transition-state theory with Eckart tunneling on r2SCAN-D4//ωB97X-D3(BJ) gives the gas-phase protolysis PtF6 + (CH3)3CNH2 → Pt((CH3)3CNH)F5 + HF (remark: the same calculation in ωB97M-V missed its lab check on rates; in ωB97M-V at 300 °C it's limited by collisions, so only an upper bound; overstated, as the saddle lies below the reactants; strong spin-orbit coupling is left out) a log₁₀ of the second-order rate constant (cm³ molecule⁻¹ s⁻¹) in the infinite-pressure limit at 100 °C of -9.5, a log₁₀ of the second-order rate constant (cm³ molecule⁻¹ s⁻¹) in the infinite-pressure limit at 200 °C of -9.5, a log₁₀ of the second-order rate constant (cm³ molecule⁻¹ s⁻¹) in the infinite-pressure limit at 300 °C of -9.7 and a log₁₀ of the second-order rate constant (cm³ molecule⁻¹ s⁻¹) in the infinite-pressure limit at 400 °C of -10.0. transition-state theory with Eckart tunneling on r2SCAN-D4//ωB97X-D3(BJ) gives the gas-phase ligand exchange Ta((CH3)3CN)(N(CH3)2)3 + SiH2Cl2 → Ta((CH3)3CN)(N(CH3)2)2Cl + SiH2ClN(CH3)2 (remark: not checked against measurements; overstated, as the saddle lies below the reactants) a log₁₀ of the second-order rate constant (cm³ molecule⁻¹ s⁻¹) in the infinite-pressure limit at 100 °C of -16.9, a log₁₀ of the second-order rate constant (cm³ molecule⁻¹ s⁻¹) in the infinite-pressure limit at 200 °C of -16.8, a log₁₀ of the second-order rate constant (cm³ molecule⁻¹ s⁻¹) in the infinite-pressure limit at 300 °C of -16.8 and a log₁₀ of the second-order rate constant (cm³ molecule⁻¹ s⁻¹) in the infinite-pressure limit at 400 °C of -16.7.